{"formula": "(11-20) BaMgAuAg surface", "sg": "R3m", "case": "9.5 Å thick", "xc": "HSE06", "vacuum work function [eV]": 3.10}
{"formula": "Ta2Nb4As3P3", "sg": "P1", "case": "Hf-on-Nb substitution (site 3 of 4), substituted fraction x = 1/16", "xc": "r²SCAN", "substitution energy [eV]": -0.30}
{"formula": "V3Cr5", "sg": "Im-3m", "case": "Co substituting for Cr (next to 8 Cr), 1 in 20", "xc": "HSE06", "density of states N(E) averaged over approximately E_F ± 0.4 eV [states/eV per atom]": 0.499}
{"formula": "calcium molybdate", "sg": "I41/amd", "case": "neutral vacancy on the Ca sublattice, simulation box of 48 atoms", "xc": "r²SCAN", "net magnetic moment of the simulation cell (spin only) [μB]": 2, "maximum local spin moment [μB]": 0.300}
{"formula": "Ga4Al6P5Sb5", "sg": "P1", "case": "neutral vacancy on the P sublattice (site 1 of 5), 40-site supercell, all Δμ = 0 relative to the elemental phases", "xc": "r²SCAN", "ΔE_f [eV]": 3.97}
{"formula": "ZnGeO3", "sg": "Pnma", "xc": "TM", "calculated width of the largest electronic gap close to E_F [eV]": 2.275, "calculated energy gap between occupied and unoccupied states [eV]": 2.275}
{"formula": "NbW2MoB4", "sg": "Amm2", "xc": "r²SCAN", "remark": "doubtful: the average over energy may be far from the value at the Fermi level itself, and can even change the other way", "density of states N(E) averaged over approximately E_F ± 0.4 eV [states/eV per atom]": 0.361}
{"formula": "LaPtAs", "sg": "P63/mmc", "case": "P substituting for As, 1 in 12", "xc": "r2SCAN+SOC", "density of states N(E) averaged over approximately E_F ± 0.4 eV [states/eV per atom]": 0.302}
{"formula": "LaIr4B4", "sg": "P42/n", "case": "neutral vacancy on the B sublattice, 36-site supercell, all Δμ = 0 relative to the elemental phases", "xc": "r2SCAN+SOC", "remark": "doubtful: it includes the strain energy of another functional's geometry", "ΔE_f [eV]": 1.37}
{"formula": "D03-ordered triiron aluminide", "case": "Be-on-Fe substitution (next to 4 Al and 4 Fe), substituted fraction x = 1/24", "xc": "PBEsol+DMFT", "maximum long-time d-shell magnetic moment in the paramagnetic phase [μB]": 2.195, "largest equal-time local magnetic moment of any d shell [μB]": 2.527}
{"formula": "(11-20) Sr2PdCuAs2 surface", "sg": "P-6m2", "case": "6.3 Å thick", "xc": "HSEsol", "density of states N(E) averaged over approximately E_F ± 0.2 eV [states/eV per atom]": 0.311}
{"formula": "RuCu8Al3", "sg": "P3m1", "xc": "PBEsol", "density of states N(E) averaged over approximately E_F ± 0.4 eV [states/eV per atom]": 0.386}
{"formula": "Pb2Sn8SeSTe8", "sg": "Cmmm", "xc": "rev-vdW-DF2", "mixing energy relative to PbSn4SeTe4 and PbSn4STe4 in the I4/mmm structure [meV atom⁻¹]": 0.152}
{"formula": "FeAu4", "case": "film, in (101) orientation,, film thickness ~8 Å, {551}-oriented with respect to the parent cubic axes, Hg in place of the outermost Au", "xc": "HSE06", "total magnetic moment per atom [μB/atom]": 0.68}
{"formula": "Y5Cu4Ga", "sg": "P4/mmm", "case": "(110) surface, 7.3 Å film", "xc": "HSE06", "remark": "doubtful: it includes the strain energy of another functional's geometry", "specific surface energy [J/m²]": 1.16}
{"formula": "(0 0 1) Ca5Au2 surface", "sg": "C2/c", "case": "7.6 Å thick", "xc": "r2SCAN+D3(BJ)-ATM", "vacuum work function [eV]": 2.81}
{"formula": "(1 1 0) Li2PtAl surface", "sg": "F-43m", "case": "6.4 Å thick", "xc": "r2SCAN+SOC", "specific surface energy [J/m²]": 1.15}
{"formula": "CaH2", "sg": "Fm-3m", "xc": "PBEsol", "589 nm reflectivity [%]": 14.12, "RI at 589 nm": 2.204, "extinction coefficient at 589 nm": 0.001, "RI at 193 nm": 1.901, "extinction coefficient at 193 nm": 0.894}
{"formula": "(1 1 0) SrScCuSSe2 surface", "sg": "Cmcm", "case": "11.2 Å thick", "xc": "PBEsol", "valence band maximum below the vacuum level [eV]": 4.72}
{"formula": "In4PAsSb2", "sg": "P-4m2", "case": "neutral As antisite on the P site, simulation box of 32 atoms", "xc": "r²SCAN", "avg. 1NN radial relaxation around the defect (+ outward, − inward) [Å]": 0.061, "largest displacement of a host atom [Å]": 0.061}
{"formula": "Sc5Bi3SbTe", "sg": "Cm", "xc": "GAM", "remark": "doubtful: it includes the strain energy of another functional's geometry", "mixing energy relative to Sc5Bi4Te and Sc5Sb4Te in the I4/m structure [meV atom⁻¹]": 1.660}
{"formula": "Co3Sn7", "sg": "Im-3m", "case": "Sb-on-Sn substitution (7-fold site), substituted fraction x = 1/28", "xc": "PBEsol", "density of states N(E) averaged over approximately E_F ± 0.4 eV [states/eV per atom]": 0.485}
{"formula": "(0001) Sc4IrCo2 surface", "sg": "R-3m", "case": "14.2 Å thick", "xc": "PBEsol", "vacuum work function [eV]": 2.89}
{"formula": "LiCN4H2O", "case": "B substituting for C in a sheet, 1 in 4", "xc": "HSE06", "lattice constant a [Å]": 3.504, "lattice constant b [Å]": 7.343, "z_max − z_min of the atomic positions [Å]": 6.879, "average of the 3 shortest interatomic distances from the doping site [Å]": 1.482, "relative change in area per atom [%]": 0.714}
{"formula": "Nb2WS4Se2", "case": "Sb-on-Se substitution in a sheet, substituted fraction x = 1/8", "xc": "vdW-DF3-opt2", "density of states N(E) averaged over approximately E_F ± 0.4 eV [states/eV per atom]": 0.533}
{"formula": "HfAuAg", "sg": "P4/nmm", "case": "(100) surface, 6.9 Å film", "xc": "TM", "remark": "doubtful: it includes the strain energy of another functional's geometry", "specific surface energy [J/m²]": 1.98}
{"formula": "(1 0 1) YB2C2 surface", "sg": "I4/mcm", "case": "8.5 Å thick", "xc": "r²SCAN", "density of states N(E) averaged over approximately E_F ± 0.2 eV [states/eV per atom]": 0.172}
{"formula": "Al2PAs", "sg": "R3", "case": "Ge-on-Al substitution (site 3 of 4), substituted fraction x = 1/16", "xc": "r²SCAN", "net magnetic moment of the simulation cell (spin only) [μB]": 1, "maximum local spin moment [μB]": 0.114}
{"formula": "BaIrRhB2", "sg": "I-4m2", "case": "(100) surface, 7.8 Å film", "xc": "HSE12s", "calculated band gap [eV]": 0.00}
{"formula": "Hf5ZrC3N3", "sg": "P3m1", "case": "neutral vacancy on the Hf sublattice (site 1 of 5), simulation box of 36 atoms", "xc": "r²SCAN", "avg. 1NN radial relaxation around the defect (+ outward, − inward) [Å]": 0.136, "largest displacement of a host atom [Å]": 0.148}
{"formula": "La4BiAsPTe", "sg": "P2/m", "xc": "HSE06", "average volume per atom [Å³ per atom]": 31.6}
{"formula": "ScZr7", "sg": "Immm", "xc": "HSE06", "remark": "doubtful: it includes the strain energy of another functional's geometry", "E_f [eV/atom]": -0.01}